DFT results

Crystal	Space group	System	Method	ΔHf [eV atom⁻¹]	experiment
monoclinic ZnCoSe₂O₆	No. 5	-	r2SCAN	-1.04	-
tetragonal NbNI	No. 129	-	r²SCAN+rVV10	-0.81	-
tetragonal Lu₂Ca₂Si₂O	No. 139	-	r2SCAN	-1.43	-
RuB	P-6m2	-	PBE	-0.33	-
monoclinic Pt₅Sc₂NpLu₂	No. 11	-	r2SCAN	-1.28	-
hexagonal CuKSe	No. 194	-	r2SCAN	-0.81	-
monoclinic CuB₂PS₆	No. 5	-	HSEsol	-0.35	-
monoclinic BiCaF₇	No. 11	-	r2SCAN	-2.76	-
monoclinic CuCl₂	No. 14	-	r²SCAN+D4	-0.71	CuCl2 (C2/m): formation enthalpy = -218 kJ/mol (298 K)
orthorhombic Ge₄AsTe₅	No. 44	-	r²SCAN+rVV10	-0.02	-
Ca2CrOsO6	P21/c	-	PBE	-2.13	-
cubic ZrRb₂Br₆	No. 225	-	r2SCAN	-1.87	-
orthorhombic V₂O₃	No. 36	-	r²SCAN+U	-2.25	V2O3 (R-3c): formation enthalpy = -290 kcal/mol, or -2.52 eV/atom (298 K)
orthorhombic GaAgSiS₄	No. 23	-	HSEsol	-0.62	-
monoclinic PtPoO₄	No. 14	-	r²SCAN+rVV10	-0.91	-
monoclinic MnSeO₃	No. 9	-	r²SCAN+U	-1.42	MnSeO3 (amorphous): formation enthalpy = -165.9 kcal/mol (298 K, solution calorimetry)
tetragonal Nb₁₃Ti₄	No. 87	-	r2SCAN	0.05	-
tetragonal SnMnSr	No. 129	-	r²SCAN+rVV10	-0.55	-
triclinic Nb₃TaHf₄O₁₈	No. 1	nonmagnetic calculation	r²SCAN+rVV10	-3.40	-
monoclinic Mo₈Li₇O₁₆	No. 8	-	r²SCAN+U	-2.02	-
orthorhombic Ir₃Os₃Ta₂	No. 65	-	PBE	-0.42	-
tetragonal SnLa₃Se₃	No. 139	-	r²SCAN+rVV10	-1.99	-
LiMnZnSb2	I212121	-	r2SCAN	-0.23	-
rhombohedral Rb₂SrTe₂O₆	No. 166	-	r²SCAN+rVV10	-1.86	-
hexagonal VTlBr₃	No. 194	-	r²SCAN+U	-1.11	-
cubic AlLiK₂F₆	-	-	PBE	-3.19	-
ilmenite-type SnMgO₃	No. 148	-	r²SCANh	-2.31	-
hexagonal Ir₂SmB	No. 180	-	PBE	-0.62	-
orthorhombic Pt₃Mn₂TiSb₃	No. 44	-	r2SCAN	-0.72	-
monoclinic FeNaK₃Cl₆	No. 11	-	r²SCAN+U+rVV10	-1.83	-
orthorhombic CrF₃	No. 62	-	r²SCAN+U	-3.04	CrF3 (R-3c): formation enthalpy = -1110 kJ/mol (298 K)
orthorhombic V₂GdB₆	No. 71	-	PBE	-0.69	-